- K3MnRe2O9 (space group P-3m1): r²SCAN+U optical reflectivity R at 450 nm 25 %, optical reflectivity R at 550 nm 17 %, optical reflectivity R at 633 nm 14 %, optical reflectivity R at 650 nm 13 %
- CaIrZnGa (space group C2/m): r²SCAN optical reflectivity R at 450 nm 48 %, optical reflectivity R at 550 nm 48 %, optical reflectivity R at 633 nm 53 %, optical reflectivity R at 650 nm 54 %